DFT results

InGaZnO4 in the amorphous phase, In atom (neighbours O at 2.05, 2.08, 2.09, 2.11 and 2.30 Å; nearest metal Zn at 3.06 Å; 4.64 Å from the defect) at an O vacancy (charge +1; the missing O was bonded to 2 In, 1 Ga and 1 Zn; nearest metals In at 1.8 Å, In at 2.1 Å, Ga at 2.1 Å, Zn at 2.7 Å and In at 3.1 Å)
functional: LAK on r2SCAN geometries
remark: not checked against measurements; a learned potential made the glass; the isotropic part lacks core polarization
isotropic hyperfine parameter a for In-115: 148 MHz
¹¹⁵In hyperfine coupling tensor principal component (smallest in magnitude): 140 MHz
intermediate-magnitude principal value of the ¹¹⁵In hyperfine tensor: 141 MHz
strongest principal hyperfine coupling to the indium-115 nucleus: 163 MHz